Computed values

We ran r²SCAN on MnPd₅ (space group Amm2) (-0.75% uniaxial strain along [100]) and found that its DOS within ~0.4 eV of EF is 1.195 states/eV per atom, its ΔE vs. the undeformed cell is 0.283 meV per atom and its uniaxial stress (tension positive) is -1.182 GPa.